r2SCAN+rVV10 run on NH₄Be₂BO₃F₂ (space group R3) finished: upper limit of the phonon spectrum = 3562 1/cm, highest LO phonon frequency at Γ = 3562 1/cm, DOS-weighted average phonon frequency ω_av = 944 1/cm, first-moment Debye temperature = 1811 K, largest phonon band gap = 1526 1/cm, ZPVE = 175.5 meV/atom